Crystal	Symmetry	Case	Method	Remark	Result
amorphous SiO2 with 4.1 OH per nm²	-	loss peak (mostly the O-H stretch of OH bonded to Si; the higher in wavenumber of 2 such) in the infrared difference spectrum (after less before, reacting groups only, field normal to the surface, 20 cm-1 line width) of the step O-H* + Si(nPr)(OMe)3 → O-Si(OMe)3* + C3H8, 1.5 nm² cell	r2SCAN+rVV10	such values missed their lab check in r2SCAN+rVV10; one small patch, and a learned potential made the glass; the product may have lower forms	harmonic frequency 3861 cm⁻¹
tetragonal Al₂SbAs	No. 115	Pd on the Al site (Pd_Al), chemically ordered alloy	DD-RSH-CAM	-	PL band width W(300 K) for hole capture by the -1 state 0.26 eV
gas-phase dissociation YH(NMe2)2⁺ → YH(NMe2)⁺ + NMe2	-	-	ωB97M-V//ωB97X-D3(BJ)	not checked against measurements	reaction energy for dissociation at 0 K 2.01 eV
diffusion of the interstitial H in bulk NiAl	-	-	rev-vdW-DF2	the same calculation in r2SCAN missed its lab check	migration energy 0.51 eV
bare monoclinic HfO2(001)	-	O atom (bonded to C; 3.0 Å above the adsorbate-free surface's top heavy atom; one of 3 alike) of intact adsorbed Mo(CO)6, coverage 0.95 per nm²	PBEsol ΔSCF on r2SCAN+rVV10 geometries	not checked against measurements; the surface is metastable, as it has a lower form; a bond of the surface opens	ΔE_B(O 1s) vs. O bonded to C in gas-phase molybdenum hexacarbonyl -1.39 eV
hexagonal Ti₂AlC	No. 194	vacancy-mediated Pd diffusion, Al-site substitutional–vacancy pair, vacancy also on the Al site	r2SCAN meta-GGA	-	net atomic charge of Pd from Bader analysis, lowest-energy state -1.74 e; magnetic moment of Pd in the lowest-energy state 0 μ_B; ground-state relaxation volume -1.7 Å³; shortest Pd-Ti distance in the lowest-energy state 2.83 Å; shortest Pd-Al distance in the lowest-energy state 2.86 Å
rhombohedral lithium metatantalate (101̄1) surface	No. 161	LiNbO₃-structured slab, 16.9 Å thick, cut with steps, 5.47 by 9.09 Å periodic cell, inter-axis angle 86°, on one of the two faces, the O atom 0.09 Å below the topmost atom	r2SCAN meta-GGA	may depend on the slab's thickness; the slab may have begun to change phase, so it may depend on the thickness	Bader effective charge Q -1.13 e; closest O-Ta contact 1.768 Å
amorphous-phase Ga₂O₃	-	O atom (neighbours Ga at 1.82 Å (which has 4 O), Ga at 1.85 Å (3 O), Ga at 2.18 Å (5 O); 2.17 Å from the defect) at an O vacancy with one H 3.4 Å away (charge 0; as H on metal; the missing O was bonded to 3 Ga; the metals nearest to the vacant site are Ga at 2.2 Å, Ga at 2.4 Å, Ga at 2.6 Å, Ga at 3.1 Å and Ga at 3.3 Å)	HSE06 on r2SCAN geometries	a learned potential made the glass; this form is never the stable one in HSE06	s-orbital spin population in the atom's PAW sphere 0.006 electrons; p-projected spin density integrated over the atomic PAW sphere 0.048 electrons
monoclinic indium gallium zinc oxide	No. 10	Li-Li pair (Li_Zn–Li_Zn), cation-ordered structure, total magnetic moment 1 μB for q = -1 and 0 μB for q = -2	HSE06 hybrid DFT	the pair isn't bound at some charges; from an extrapolated curve; such barriers missed their lab check, and real ones can be far lower	electron capture barrier from Marcus theory (initial charge state -1) 0.01 eV; E_b,p (classical, CC diagram, q = -2 before capture) 0.00 eV; E_b (Marcus), hole capture, q = -2 0.01 eV
β-Si₃N₄(0001) with 6.0 NH₂/nm² and 6.0 NH/nm²	-	band of the C-H stretch of CH bonded to two C and Ru (the higher in wavenumber of 2 such; 2 modes per cell) at the reacting site after the step Ru(chd)(CO)3 → Ru(chd)(CO)2* + CO (chd = 1,3-cyclohexadiene), 1.5 nm² supercell	rev-vdW-DF2	the product may have lower forms	average interatomic distance in the bonds that stretch 1.093 Å
adsorbed cyclo-CH(SiH₃)CHCHCHCH on the Si-terminated (210) surface of HfSi (indexed with b < c < a)	-	-	r2SCAN+rVV10//rev-vdW-DF2	the same calculation in rev-vdW-DF2 missed its lab check on binding energies	Gibbs adsorption energy within the harmonic approximation at 200 °C and 10 Pa -0.66 eV; Gibbs adsorption energy within the harmonic approximation at 300 °C and 10 Pa -0.37 eV; Gibbs adsorption energy within the harmonic approximation at 400 °C and 10 Pa -0.08 eV
a-ZrO₂/a-Al₂O₃ stack	-	Zr atom (bonded to 6 O at 2.08 to 2.22 Å and 1 H at 2.15 Å; bonded to the added H; 4.8 Å into the amorphous ZrO2 from the interface) at interstitial H (charge -1; 4.0 Å into the amorphous ZrO2 from the interface) in a stack	HSE06 ΔSCF	atoms' shifts narrowly missed their lab check; one small model of the interface; includes a wider rearrangement of the stack	XPS binding-energy shift of Zr 3d from the same atom's defect-free value -0.24 eV
near-interface V_W in a-HfO₂/1L WS₂	-	in monolayer WS₂, 3.1 Å from interface 2, coordinated by 6 S	HISS	one site in one model; includes a wider rearrangement of the stack; not converged with the cell's size; a broken-symmetry spin state; the same calculation in HSE06 missed its lab check	effective correlation energy U for defect charge q = +3 0.69 eV
interstitial oxygen near the interface between HfO₂ and Si(001)	-	0.6 Å into the Si from interface 1, the upper (001) face of Si against HfO2, bonded to 2 Si at charge 0, bonded to 1 Hf + 1 Si at charge -2	TASK	one site in one model; shallow levels aren't counted	stable defect charge state q from VBM to CBM of Si 0.00 e
Mo(110)/monoclinic HfO₂(010)/Mo(110) stack	-	N on O's site (1.4 Å outside the electrode's outer plane; nearest its centre are N at 0.0 Å, Mo at 2.1 Å and Mo at 2.1 Å) in a stack	PBEsol on r2SCAN geometries	atoms' shifts narrowly missed their lab check; one small model of the interface	initial-state contribution to the defect-induced O 1s binding-energy shift of an atom 3.7 Å from the defect's center -0.06 eV; initial-state contribution to the defect-induced Mo 3d binding-energy shift of an atom 3.8 Å from the defect's center 0.00 eV; initial-state contribution to the defect-induced Hf 4f binding-energy shift of an atom 3.9 Å from the defect's center 0.02 eV
amorphous indium zinc oxide with an atomic In:Zn ratio of 1:2	-	O atom (bonded to 2 In and 2 Zn; 2.08 Å from the defect) at an O vacancy holding two H (charge +2; as one H on metal and a hydroxyl; the missing O was bonded to 2 In and 2 Zn; nearest metals In at 2.1 Å, Zn at 2.1 Å, Zn at 2.4 Å, In at 2.8 Å and Zn at 3.0 Å)	r2SCAN meta-GGA	not checked against measurements; a learned potential made the glass; without the cell's charged background, about 0.2 eV higher per unit of positive charge; with the core hole its sign may differ	initial-state ΔBE(O 1s) vs. the O mean in the defect-free film 0.42 eV; O 1s binding energy shift in the initial-state approximation, relative to the same atom without the defect 0.36 eV
amorphous In-Ga-Zn oxide (In:Ga:Zn = 5:1:3)	-	O atom (bonded to 1 In, 1 Ga and 1 Zn; to 2 In, 1 Ga and 1 Zn without the defect; 3.50 Å from the defect) at interstitial H (charge -1; as a hydroxyl; nearest metals Zn at 2.5 Å, Zn at 2.8 Å, In at 2.8 Å, In at 2.8 Å and Zn at 2.8 Å)	r2SCAN meta-GGA	such values missed their lab check; a learned potential made the glass; it may ionize in a larger cell; metals trap two of the electrons, and in HSE06 such forms are almost never as stable as charge +1; includes a lasting rearrangement of the glass	¹⁷O NMR quadrupolar coupling parameter C_Q 3.01 MHz; η_Q 0.68
hafnium zirconate	No. 7	La-Mg pair (La_Hf–Mg_Hf), chemically ordered alloy, most stable configuration at every charge state	HSE06 hybrid DFT	not checked against measurements	hydrostatic strain-induced shift in formation energy for charge state q = -1 at ΔV/V = -1.5%, with E_F at the valence band maximum 251 meV; hydrostatic strain-induced shift in formation energy for charge state q = -1 at ΔV/V = +1.5%, with E_F at the valence band maximum -254 meV; strain-induced shift in formation energy under -2% in-plane biaxial strain on (001), q = -1, E_F = E_VBM 239 meV; strain-induced shift in formation energy under +2% in-plane biaxial strain on (001), q = -1, E_F = E_VBM -322 meV; formation energy relative to the unstrained crystal at -1% strain under [100] uniaxial stress, charge -1, Fermi energy at the valence band edge -46 meV; formation energy relative to the unstrained crystal at +1% strain under [100] uniaxial stress, charge -1, Fermi energy at the valence band edge 40 meV
clean (110)-oriented InP surface	-	F atom (bonded to P of the surface; one of 2 alike) of reacted NF3 (split into N (on In and P), 2 × F (on P) and F (on In)), adsorbed at an areal density of 0.68/nm²	r2SCAN ΔSCF on r2SCAN+rVV10 geometries	not checked against measurements; other products may be lower	ΔBE(F 1s) vs. F bonded to N in NF₃(g) -3.79 eV; initial-state component of the F 1s binding energy shift with respect to F bound to N in gaseous NF₃ -1.54 eV; core-hole screening part of the F 1s CLS relative to F bonded to N in an isolated NF₃ molecule -2.25 eV
the gas-phase protolysis WH2(O)F2 + H2 → WH3(O)F + HF	-	-	PW6B95-D3(BJ)//ωB97X-D3(BJ) (ωB97X-V for some structures)	the same calculation in ωB97M-V missed its lab check on activation energies	enthalpy barrier at 298 K with respect to the free reactants on the singlet potential energy surface 112.0 kJ/mol
the reaction cyclo[CCCH2CHCHCHCHCH]* → cyclo[CCCH2CCHCHCHCH]* + H* on Al/Cu-terminated θ-CuAl2(101)	-	-	optB88-vdW//rev-vdW-DF2	the same calculation in rev-vdW-DF2 missed its lab check	activation barrier relative to the adsorbed reactant 1.74 eV
reaction SiICH₃* → SiCH₃* + I* on Si-terminated ZrSi₂(021) (axes c < a < b)	-	-	harmonic transition-state theory on rev-vdW-DF2	this method missed its lab check on barriers	base-10 logarithm of the forward reaction rate constant in s⁻¹ at 200 °C 11.6; base-10 logarithm of the forward reaction rate constant in s⁻¹ at 300 °C 11.8; base-10 logarithm of the forward reaction rate constant in s⁻¹ at 400 °C 11.9; log10 of the reverse rate constant in s⁻¹ at 300 °C, per site at unit coverages 3.5
reaction Rh(acac)(cod)(g) + 67/6 O3(g) → Rh(s) + 13 CO2(g) + 19/2 H2O(g)	-	acac: acetylacetonate, cod: 1,5-cyclooctadiene	optB88-vdW//rev-vdW-DF2	this method missed its lab check, putting depositions too far uphill	reaction energy (electronic) -84.12 eV; Gibbs reaction energy at 200 °C, all gases at 1 bar each -90.88 eV; Gibbs reaction energy at 300 °C, all gases at 1 bar each -92.36 eV; Gibbs reaction energy at 400 °C, all gases at 1 bar each -93.83 eV
first transition state in the aqueous cleavage of the Si-Ge bond of SiH2(GeH3)-GeH3 (a cluster model of SiGe) by F⁻ with NH4⁺	-	3 further explicit waters, etchant at 1 mol/L, its parts already together, associative path; at this point: Si-F forms	B3LYP-D4/C-PCM	-	distance between the central Si and the leaving Ge 2.437 Å; imag. freq. (abs. value) 114 cm⁻¹; forming Si–F bond distance 2.334 Å; angle θ between the incipient bond and the bond to the leaving group (LG) 176 deg